* the gas-phase oxidative addition Ru(C6H6) + H2 → RuH2(C6H6): ωB97X-D3(BJ) (ωB97X-V for some structures) reaction entropy change ΔS at 298 K and a pressure of 1 bar -113.2 J/(mol K), ΣZPE(products) − ΣZPE(reactants) 18.1 kJ mol⁻¹
* gas-phase reaction MoOCl4 + Si(NH2)(OSiH3)3 → MoO(NH2)Cl3 + SiCl(OSiH3)3, second reactant: a molecular model of an amino group on oxide; surface modeled: silicon oxynitride: ωB97X-D3(BJ) reaction entropy change ΔS at 298 K and a pressure of 1 bar 28.2 J/(mol K), ΣZPE(products) − ΣZPE(reactants) -0.9 kJ mol⁻¹
* gas-phase oxidative-addition pathway from CuCl + HI to CuHClI: ωB97X-D3(BJ) (remark: a species has a lower, rearranged form; a species is a high-lying triplet, not what would really form) reaction entropy change ΔS at 298 K and a pressure of 1 bar -106.7 J/(mol K), ΣZPE(products) − ΣZPE(reactants) 3.9 kJ mol⁻¹
* gas-phase oxidative-addition pathway from RhCl(CO) + H$_{2}$ to RhH$_{2}$Cl(CO): ωB97X-D3(BJ) reaction entropy change ΔS at 298 K and a pressure of 1 bar -115.1 J/(mol K), ΣZPE(products) − ΣZPE(reactants) 16.8 kJ mol⁻¹